Simulation summary

Task: estimate the WC result for a strontium atom occupying a rubidium lattice site (6-fold site) in Rb3RhH6 (space group No. 225) (1 out of 12) (remark: doubtful).
Answer: M_tot per cell 0.399 μ_B and maximum local spin moment 0.070 μ_B